Calculated properties

W2C (P-31m), dissolved Ca, rich limits set by the pure elements or spontaneous vacancies, ignoring other compounds | optB86b-vdW on r2SCAN geometries (remark: the same calculation in r2SCAN missed its lab check) | equilibrium E_a for W-vacancy-assisted diffusion from the ground-state site, W-rich: 4.67 eV | equilibrium activation energy Q for diffusion via W vacancies in the C-rich limit, measured from its lowest-energy site: 4.59 eV
tungsten carbide (P6̄m2), V dissolved, chemical potentials bounded by the elemental phases or spontaneous vacancy formation, competing compounds not considered | optB86b-vdW on r2SCAN geometries (remark: the same calculation in r2SCAN missed its lab check) | equilibrium E_a for W-vacancy-assisted diffusion from the ground-state site, W-rich: 10.11 eV | equilibrium activation energy Q for diffusion via W vacancies in the C-rich limit, measured from its lowest-energy site: 9.62 eV
tungsten disilicide (I4/mmm), Re dissolved, chemical potentials bounded by the elemental phases or spontaneous vacancy formation, competing compounds not considered | PBEsol on r2SCAN geometries (remark: the same calculation in r2SCAN missed its lab check; may not be converged with the cell's size; this route is in doubt) | equilibrium E_a for W-vacancy-assisted diffusion from the ground-state site, W-rich: 9.96 eV | equilibrium activation energy Q for diffusion via W vacancies in the Si-rich limit, measured from its lowest-energy site: 8.62 eV